tetragonal HfTi2Al5 (#139) by r2SCAN => density ρ 5.18 g/cm3, energy relative to competing phases 16 meV per atom, E_coh per atom 4.69 eV/atom, DOS at the Fermi level 0.53 per eV per atom
cubic Ni4Al3Si (#229) by r2SCAN => density ρ 6.24 g/cm3, energy relative to competing phases 18 meV per atom, E_coh per atom 4.87 eV/atom, DOS at the Fermi level 0.32 per eV per atom
double perovskite Ba2YBiO6 (#225) by r2SCAN => density ρ 6.96 g/cm3, energy relative to competing phases 7 meV per atom, E_coh per atom 5.40 eV/atom
cubic LaEuMg4 (#216) by r²SCAN+rVV10 => density ρ 3.78 g/cm3, energy relative to competing phases 4 meV per atom, E_coh per atom 2.45 eV/atom, DOS at the Fermi level 0.80 per eV per atom